DFT results

Ir in place of one N atom 4.3 Å below the TiN(100) surface was studied in rev-vdW-DF2, where its height of Ir relative to the top atomic plane of the clean surface equals -4.16 Å, its off-site relaxation distance of iridium equals 0.14 Å, its closest iridium–titanium contact distance equals 2.31 Å, its atoms-in-molecules (AIM) charge of iridium equals -1.30 e and its maximum displacement of the host atoms equals 0.42 Å.

substitutional Ir at a top-layer Al site of the Al-terminated Al3Ta(110) surface was studied in rev-vdW-DF2, where its height of Ir relative to the top atomic plane of the clean surface equals -0.16 Å, its off-site relaxation distance of iridium equals 0.16 Å, its closest iridium–aluminum contact distance equals 2.47 Å, its closest iridium–tantalum contact distance equals 2.77 Å, its atoms-in-molecules (AIM) charge of iridium equals -2.56 e and its maximum displacement of the host atoms equals 0.15 Å.

Within rev-vdW-DF2, Ir substituting for one Al atom at a depth of 4.1 Å in Al/Co-terminated CoAl(110) is found to have a height of Ir relative to the top atomic plane of the clean surface of -4.07 Å, an off-site relaxation distance of iridium of 0.05 Å, a closest iridium–cobalt contact distance of 2.48 Å, a closest iridium–aluminum contact distance of 2.78 Å, an atoms-in-molecules (AIM) charge of iridium of -1.21 e and a maximum displacement of the host atoms of 0.09 Å.